| Compound | Space group | Method | K_0 [GPa] |
|---|---|---|---|
| ZnPt6Fe | P4/mmm, #123 | r2SCAN | 241 |